CaW2Si2C (space group P4/mmm)
functional: r2SCAN
states at Fermi level with spin-orbit coupling: 0.41 per eV per atom
cohesive energy with spin-orbit coupling: 5.94 eV/atom